Formula & Case & Functional & Remark & Result \\
\hline
SiCl2I2(ads) → SiClI2(ads) + Cl(ads) on hexagonal MoSi2(10-11) (Si termination) & - & rev-vdW-DF2 & this method missed its lab check; an earlier saddle may be higher & activation energy from the adsorbed reactant 0.37 eV; transition-state energy relative to the gas-phase reactant -0.28 eV \\
*CH3C(C)C(CH)(CH3)O → *CH3C(C)C(C)(CH3)O + *H over Ru(0001) & - & r2SCAN+rVV10//rev-vdW-DF2 & the same calculation in rev-vdW-DF2 missed its lab check & activation energy from the adsorbed reactant 0.23 eV \\
reaction Ta(N(CH3)2)4(NH3)* → Ta(N(CH3)2)4* + NH3* on N-terminated ε-TaN(10-11) & - & rev-vdW-DF2 & this method missed its lab check & activation energy from the adsorbed reactant 0.48 eV \\
MoOCl(a) → MoO(a) + Cl(a) on the Si-terminated (110) face of Mo3Si & - & optB88-vdW//rev-vdW-DF2 & the same calculation in rev-vdW-DF2 missed its lab check & activation energy from the adsorbed reactant 0.89 eV \\
O3* → O2* + O* on Rh(111) precovered with 6.0 O/nm² & A = 1.01 nm² & r2SCAN+rVV10//rev-vdW-DF2 & the same calculation in rev-vdW-DF2 missed its lab check on clean surfaces' barriers; an adsorbed state may be short-lived; it may split as it lands; the slab's lower magnetic state isn't used & activation energy from the adsorbed reactant 0.05 eV \\
the reaction Ni(EtCp)* → Ni* + (EtCp)* on Ni/Si-terminated NiSi(111) & - & optB88-vdW//rev-vdW-DF2 & the same calculation in rev-vdW-DF2 missed its lab check; the saddle has no imaginary mode on a rigid slab; DFT didn't follow the whole path & activation energy from the adsorbed reactant 1.01 eV \\
the reaction AlH2(N(CH3)3)* → AlH(N(CH3)3)* + H* on Ir(111) & - & rev-vdW-DF2 & this method missed its lab check & activation energy from the adsorbed reactant 0.13 eV \\
CCHCHCHC* → CHCHCHC* + C* on the Si/Ti-terminated C54-TiSi2(131) surface (a < b < c) & - & optB88-vdW//rev-vdW-DF2 & the same calculation in rev-vdW-DF2 missed its lab check & activation energy from the adsorbed reactant 1.71 eV \\
dissociation step cyclo[C(CH2CH3)(SiI2)CHCHCHCH]_ads → CpEt_ads + SiI2_ads on the CoSi2(111) slab terminated by Si & - & optB88-vdW//rev-vdW-DF2 & the same calculation in rev-vdW-DF2 missed its lab check & activation energy from the adsorbed reactant 0.67 eV \\
reaction Hf(N(CH3)2)2N* → Hf(N(CH3)2)2* + N* on Hf/N-terminated HfN(100) & - & rev-vdW-DF2 & this method missed its lab check; the program warned about an electronic state & activation energy from the adsorbed reactant 3.13 eV \\
dissociation of adsorbed Al(CH3)2Cl into adsorbed Al(CH3)Cl and CH3 on the Al-terminated RuAl(100) surface & - & r2SCAN+rVV10//rev-vdW-DF2 & the same calculation in rev-vdW-DF2 missed its lab check & activation energy from the adsorbed reactant 1.20 eV; transition-state energy relative to the gas-phase reactant -0.75 eV \\
the reaction CO2* → CO* + O* on Al-terminated Al3Ta(110) & - & rev-vdW-DF2 & this method missed its lab check; the saddle has no imaginary mode on a rigid slab & activation energy from the adsorbed reactant 0.16 eV; transition-state energy relative to the gas-phase reactant -0.83 eV \\
*CH3NCH2O → *CH3NCH2 + *O over Cu(111) & - & optB88-vdW//rev-vdW-DF2 & the same calculation in rev-vdW-DF2 missed its lab check & activation energy from the adsorbed reactant 0.60 eV \\
decomposition of adsorbed MoO2(NH3)Br to adsorbed MoO2Br and NH3 over the Mo/N-terminated (001) surface of β-Mo2N & - & rev-vdW-DF2 & this method missed its lab check & activation energy from the adsorbed reactant 0.69 eV \\
reaction Cu(cod)* → Cu* + cod* on Al-terminated θ-CuAl2(001) & cod: 1,5-cyclooctadiene & optB88-vdW//rev-vdW-DF2 & the same calculation in rev-vdW-DF2 missed its lab check; the saddle has no imaginary mode on a rigid slab; the surface itself rearranges & activation energy from the adsorbed reactant 0.53 eV \\
conversion of the adsorbed aluminum complex Al(acac)I2 to AlI2* and acac* on IrAl(110) terminated by a plane of aluminum and iridium atoms & acac: acetylacetonate & RPBE//rev-vdW-DF2 & the barrier may be far too high, as the path may not begin at the reactant's lowest pose; DFT didn't follow the whole path & activation energy from the adsorbed reactant 1.01 eV; transition-state energy relative to the gas-phase reactant 1.00 eV \\
CH2* dissociation to CH* + H* on the Al3Sc(111) surface exposing both Al and Sc & - & r2SCAN+rVV10//rev-vdW-DF2 & the same calculation in rev-vdW-DF2 missed its lab check & activation energy from the adsorbed reactant 1.38 eV \\
bond-breaking step NH3* → NH2* + H* on carbon-precovered molybdenum (321), 9.0 C nm⁻² & A = 1.11 nm² & r2SCAN+rVV10//rev-vdW-DF2 & the same calculation in rev-vdW-DF2 missed its lab check on clean surfaces' barriers; the surface itself rearranges; the search may have missed a lower arrangement of the layer; may include a further rebuilding of the surface & activation energy from the adsorbed reactant 0.98 eV; coverage-induced shift of the transition-state energy from its clean-surface value, both relative to the gas phase 0.22 eV \\
dissociation of adsorbed Al(CH3)2ClI into adsorbed Al(CH3)2I and an adsorbed Cl atom on Al-terminated γ-TiAl(110) & - & optB88-vdW//rev-vdW-DF2 & the same calculation in rev-vdW-DF2 missed its lab check; a lower path, on which other bonds change too, may exist; a reactant or product has no intact minimum; further bonds break past the saddle & activation energy from the adsorbed reactant 0.85 eV \\
TiF2(a) → TiF(a) + F(a) on the Al-terminated (110) face of Al3Ti & - & optB88-vdW//rev-vdW-DF2 & the same calculation in rev-vdW-DF2 missed its lab check & activation energy from the adsorbed reactant 1.08 eV \\
the reaction cyclo[CH(SiH3)CHCHCHCH]* → (Cp)* + SiH3* on Si-terminated MnP-type RhSi(011) (axes b < a < c) & - & RPBE//rev-vdW-DF2 & a pose with a barely broken bond is lower; it probably has a faster way to split; only an estimate, as no saddle converged & activation energy from the adsorbed reactant 0.35 eV \\
*CH3C(C)(CH3)NH2 → *CH3C(C)(CH2)NH2 + *H over Co(0001) & - & r2SCAN+rVV10//rev-vdW-DF2 & the same calculation in rev-vdW-DF2 missed its lab check; the barrier may be too low, as DFT didn't follow the whole path & activation energy from the adsorbed reactant 1.27 eV \\
SiClI(a) → SiI(a) + Cl(a) on the Si-terminated (111) face of NiSi2 & - & RPBE//rev-vdW-DF2 & - & activation energy from the adsorbed reactant 0.20 eV \\
*CH2NHC → *CHNHC + *H over Ni(111) & - & optB88-vdW//rev-vdW-DF2 & the same calculation in rev-vdW-DF2 missed its lab check & activation energy from the adsorbed reactant 0.83 eV \\
the reaction C2H2* → CHC* + H* on Pt(111) & - & optB88-vdW//rev-vdW-DF2 & the same calculation in rev-vdW-DF2 missed its lab check & activation energy from the adsorbed reactant 1.39 eV; transition-state energy relative to the gas-phase reactant -1.15 eV \\
PH3* dissociation to PH2* + H* on the CoSi(100) surface exposing both Co and Si & - & rev-vdW-DF2 & this method missed its lab check; the saddle is mainly another motion than the bond's breaking & activation energy from the adsorbed reactant 0.84 eV; transition-state energy relative to the gas-phase reactant -0.82 eV \\
surface reaction chain-C6(ads) → CCCC(ads) + C2(ads) on the (110) surface of CoAl terminated by Al and Co & chain-C6: a chain of bare carbon atoms & RPBE//rev-vdW-DF2 & the barrier may be too low, as DFT didn't follow the whole path & activation energy from the adsorbed reactant 1.66 eV \\
CHCCH* → CHC* + CH* on N/Ti-terminated TiN(100) & - & rev-vdW-DF2 & this method missed its lab check & activation energy from the adsorbed reactant 2.04 eV \\
reaction SiCl2I* → SiCl2* + I* on Si-terminated ZrSi2(021) (axes c < a < b) & - & rev-vdW-DF2 & this method missed its lab check & activation energy from the adsorbed reactant 0.05 eV \\
H atom transfer from adsorbed CH2NCH2 to the Si-terminated (112) surface of tetragonal WSi2, leaving CH2NCH* & - & optB88-vdW//rev-vdW-DF2 & the same calculation in rev-vdW-DF2 missed its lab check & activation energy from the adsorbed reactant 1.21 eV \\
reaction NbHCp2* → NbCp2* + H* on Si-terminated NbSi2(10-12) & - & rev-vdW-DF2 & this method missed its lab check; the surface itself rearranges; the barrier may be far too high, as the path may not begin at the reactant's lowest pose & activation energy from the adsorbed reactant 0.90 eV \\